Computed values

Formula	Symmetry	System	Theory	Remark	Result
SnPdMgLi	F-43m	-	HSE06	-	enthalpy of formation -0.68 eV atom⁻¹
Rh<sub>4</sub>Cr	I4/m	uniaxial [100] strain of -1%	AM05+SOC	-	net magnetic moment μ 0.31 μ_B/atom
TaSiP	P4/nmm	-	PBEsol	-	volume 14.8 Å3/atom
Hg<sub>4</sub>S<sub>2</sub>SeTe	P-4m2	-	r²SCAN	-	mass per unit volume 7.641 g/cm³; average nearest-neighbor distance 2.631 Å; unit-cell edge length a 4.364 Å; length of lattice vector c 12.24 Å; average Hg-site bond length (4 nearest neighbors) 2.668 Å
Au<sub>2</sub>HPS<sub>4</sub>	P1	+3% biaxial strain parallel to (001)	PET-OMat-S+D3(BJ) (machine-learned potential)	-	volume 21.0 Å3/atom
AgYTe<sub>2</sub>	P-42<sub>1</sub>m	-	rev-vdW-DF2	-	calculated minimum direct band gap 0.794 eV
Al<sub>2</sub>LaMg	P4/mmm	-	HSE06	doubtful	average Fermi velocity 7.365 10⁵ m/s
AuRbC<sub>2</sub>	P4<sub>2</sub>/mmc	-	optB88-vdW	-	enthalpy of formation 0.09 eV atom⁻¹
MgZnO2	R3m	+2.4% biaxial strain in the (10-10) plane	LDA	-	E<sub>strain</sub> 7.565 meV per atom; average in-plane normal stress (+ tensile, − compressive) 4.361 GPa
BSi<sub>2</sub>As	I-42d	+1% biaxial strain parallel to (100)	Hartree-Fock	-	volume 17.1 Å3/atom
CN	Pnnm	(010) in-plane biaxial strain of -4.5%, no out-of-plane cell relaxation	PET-OMat-S (machine-learned potential)	-	E<sub>strain</sub> 84.50 meV per atom; average in-plane normal stress (+ tensile, − compressive) -52.12 GPa
AlMoTaTi	F-43m	-	EAM (force field)	-	compression modulus 135 GPa
CdSr<sub>4</sub>O<sub>5</sub>	I4/mmm	-	PBEsol+D3(BJ)	-	calculated energy band gap 1.90 eV
RhCr	Pmma	P = 4 GPa	r²SCAN	-	density of electronic states g(E) within roughly 0.2 eV on either side of the Fermi level 0.986 states/eV per atom; average Fermi velocity 3.636 10⁵ m/s
InGa<sub>3</sub>P<sub>3</sub>Bi	R3m	-	PBEsol	-	lowest optical phonon frequency at Γ (imaginary shown as negative) 30.73 cm⁻¹
Ge<sub>3</sub>Se<sub>4</sub>O<sub>2</sub>	P1	(010) in-plane biaxial strain of +2.4%, no out-of-plane cell relaxation	evGW0@PBEsol	-	calculated energy band gap 2.41 eV